Crystal & Space group & Method & Remark & Formation energy [eV per atom] \\
\hline
ordered WSe$_{0.75}$Te$_{1.25}$ & P3m1 & DFT (PBE) & doubtful: it includes the strain energy of another functional's geometry & -0.2 \\